DFT results

Pb4Cd2Se3STe2 (Cm) by AM05 (remark: doubtful: it includes the strain energy of another functional's geometry) => energy relative to the composition-weighted average of Pb2CdSe2Te and Pb2CdS2Te in their P3m1 forms 4.207 meV atom⁻¹